First-principles data

1. GaAlSbP in Pm: PBEsol+D3(BJ) (remark: doubtful: it includes the strain energy of another functional's geometry) energy of mixing ΔE_mix (reference states: GaAlSb2 and GaAlP2, both in space group R3m) 61.46 meV atom⁻¹